{"formula": "YGe(010) [Cmcm]/K2O(111) [Fm-3m] interface", "xc": "r²SCAN+rVV10", "shortest distance across [Å]": 2.02, "interface dipole [eV]": 2.37}
{"formula": "NbAs(001) [I41md]/ZnSb2O6(100) [P42/mnm] interface", "xc": "r²SCAN+rVV10", "shortest distance across [Å]": 1.86, "interface dipole [eV]": -1.64}
{"formula": "Fe(100) [Im-3m]/CuAlO2(01-12) [R-3m] interface", "xc": "r²SCAN+rVV10", "shortest distance across [Å]": 2.00, "interface dipole [eV]": 0.352}
{"formula": "Cr(111) [Im-3m]/MgO2H2(0001) [P-3m1] interface", "xc": "r²SCAN+rVV10", "shortest distance across [Å]": 1.77, "interface dipole [eV]": 3.02}
{"formula": "YZn(100) [Pm-3m]/LiCl(100) [Fm-3m] interface", "xc": "r²SCAN+rVV10", "shortest distance across [Å]": 2.81, "interface dipole [eV]": 0.971}
{"formula": "Au(111) [Fm-3m]/LiNbO2(0001) [P63/mmc] interface", "xc": "r²SCAN+rVV10", "shortest distance across [Å]": 2.80, "interface dipole [eV]": 3.66}
{"formula": "Pm-3m HfRu(110) on P42/mnm ZnF2(110), fit 4", "xc": "r²SCAN+rVV10", "shortest distance across [Å]": 2.19, "interface dipole [eV]": -0.461}
{"formula": "P63/mmc Pm(0001) on Fm-3m Li2O(111)", "xc": "r²SCAN+rVV10", "shortest distance across [Å]": 2.38, "interface dipole [eV]": 2.74}